First-principles data

interstitial O near the interface of amorphous SiO2 on amorphous InGaZnO4 (5.7 Å into the amorphous InGaZnO4 from interface 1, bonded to 1 In + 1 O + 1 Zn at charge +2, bonded to 2 Ga + 1 In + 1 Zn at charge -2) was studied in r2SCAN (remark: one site in one model; the glass itself may hold the carrier; includes a wider rearrangement of the stack; the defect moves or rebonds away from this site; not converged with the cell's size; its depth differs with its charge; the same calculation in HSE06 missed its lab check), where its E_t − E_v (0/-2), a-InGaZnO4 equals 0.99 eV.